{"compound": "HfZr5C6", "space_group": "P6/mmm", "method": "DFT-r2SCAN", "incompressibility [GPa]": 193}